Simulation summary

Formula & Functional & Vertical distance across the interface [Å] \\
\hline
interface between Pd(111) and Ca-terminated CaSnO$_{3}$(010) (orthorhombic perovskite structure) & r2SCAN+rVV10 & 2.32 \\
interface between Ru(0001) and Mg-terminated KMgF$_{3}$(001) (cubic perovskite structure) & r2SCAN+rVV10 & 2.50 \\